Computed values

formula	system	functional	pair binding energy (EF = Ev + Eg/2, isolated defects minus complex) [eV]	pair binding energy (n-type limit, EF = Ec, isolated defects minus complex) [eV]	pair binding energy (neutral defects, isolated defects minus complex) [eV]
monoclinic HfO2	Sn_{Hf}-La_{Hf} pair	HSE06	0.21	-0.14	0.44